Compound & Symmetry & Case & Theory & Remark & Result \\
\hline
rhombohedral LiFe2CuO6 & R32, No. 155 & constrained to the LiOs2CuO6 lattice & PBE & doubtful & spin polarization near EF 33.62 % \\
rhombohedral Li3Ni3AgO8 & R-3m, No. 166 & +2% (0001) biaxial strain & PBEsol & - & spin polarization near EF 45.87 %; highest spin magnetic moment among all atomic sites 0.576 μ_B; E(ε) − E(0) 6.262 meV per atom; mean in-plane stress (negative in compression) 5.463 GPa \\
CdCoO2 & Pmc21 & - & PBEsol & - & spin polarization near EF -87.19 %; highest spin magnetic moment among all atomic sites 2.523 μ_B \\
monoclinic Al5Co2MnPtNi & Pm, No. 6 & constrained to the Fe5Co2MnPtNi lattice & PBEsol & - & spin polarization near EF -11.21 %; highest spin magnetic moment among all atomic sites 1.124 μ_B \\
orthorhombic Ce2Al2GeSi & Imm2, No. 44 & uniaxial [001] strain of +1% & PBE & - & spin polarization near EF 78.75 %; highest spin magnetic moment among all atomic sites 0.718 μ_B; E(ε) − E(0) 0.810 meV per atom; applied uniaxial stress (σ > 0 for tension) 1.200 GPa \\
monoclinic ordered Co2Si0.75Ge0.25 & Pm, No. 6 & uniaxial [010] strain of -2% & PBEsol & - & spin polarization near EF -5.29 %; highest spin magnetic moment among all atomic sites 0.291 μ_B; E(ε) − E(0) 4.030 meV per atom; applied uniaxial stress (σ > 0 for tension) -5.939 GPa \\
trigonal EuSnN2 & P3m1, No. 156 & +1.6% (0001) biaxial strain & r²SCAN & doubtful & spin polarization near EF 80.76 % \\
VTe2 & - & nanosheet & LDA & - & spin polarization near EF -16.10 % \\
tetragonal Lu2MnAlO6 & P4/mmm, No. 123 & constrained to the La2MnAlO6 lattice & LDA & - & spin polarization near EF -66.79 % \\
hexagonal Ti3Co3Ge2Si & P-62m, No. 189 & - & LDA & - & spin polarization near EF 4.65 %; highest spin magnetic moment among all atomic sites 0.128 μ_B \\
YFe3GaBi & P-6m2 & on the lattice of YRu3GaBi & PBEsol & doubtful & spin polarization near EF -9.48 % \\
monoclinic Li3Co2NiO6 & C2/m, No. 12 & -0.8% (001) biaxial strain & PBEsol & - & spin polarization near EF 39.45 %; highest spin magnetic moment among all atomic sites 0.815 μ_B; E(ε) − E(0) 1.033 meV per atom; mean in-plane stress (negative in compression) -2.263 GPa \\
orthorhombic MnPd2Ni & Pmm2, No. 25 & +3.6% shear deformation between [100] and [010] & PBEsol & doubtful & spin polarization near EF -10.34 % \\
tetragonal Ba3Fe2O6 & I4/mmm, No. 139 & - & LDA & - & spin polarization near EF -44.62 %; highest spin magnetic moment among all atomic sites 3.238 μ_B \\
rhombohedral MgFeO3 & R-3, No. 148 & - & PBEsol & - & spin polarization near EF -100 %; highest spin magnetic moment among all atomic sites 1.704 μ_B \\
Heusler TiCo2Mn & - & - & PBE & doubtful & spin polarization near EF 61.42 % \\